Formula & Case & Theory & Remark & Result \\
\hline
thermal ALD of Cu on Cu(111) from [CuI]3, then O2, then H2 & doses: 10 Pa for 2 s then 100 Pa for 10 s then 100 Pa for 10 s, with 5 s purges & a mean-field microkinetic model on rev-vdW-DF2 (worse than guessing on published processes) & this model missed its lab check; growth may be false or begin too cold, as the functionals may put it too far downhill; saturation is unsure, as dense layers rebuild the surface; the film may be impure; by-products leave only because the model's crowding weakens their binding; near this end, growth may be false, as a reactant would probably just condense & T$_{min}$ of the ALD window (scan range 50–400 °C) 150 °C \\
thermal ALD of Rh on Rh(100) using sequential Rh(acac)(cod), O$_3$ and H$_2$ pulses & doses: 10 Pa for 2 s then 100 Pa for 10 s then 100 Pa for 10 s, with 5 s purges, acac: acetylacetonate, cod: 1,5-cyclooctadiene & a mean-field microkinetic model on r2SCAN+rVV10//rev-vdW-DF2 (worse than guessing on published processes) & this model missed its lab check; the model has no sink for the precursor's carbon, so any that stays limits growth; saturation is unsure, as dense layers rebuild the surface & T$_{min}$ of the ALD window (scan range 50–400 °C) 175 °C \\
thermal ALD of MoSi$_2$ on Mo/Si-terminated tetragonal MoSi$_2$(110) from MoF$_5$, then Si$_3$H$_8$ & doses: 10 Pa for 2 s then 100 Pa for 10 s, with 5 s purges & a mean-field microkinetic model on optB88-vdW//rev-vdW-DF2 (worse than guessing on published processes) & this model missed its lab check; growth from the precursor alone may be false; some by-products' volatility is assumed; a dose's limit may be the assumed depth at some temperatures & T$_{min}$ of the ALD window (scan range 50–400 °C) 75 °C; highest temperature of the ALD window, scanned from 50 to 400 °C 400 °C \\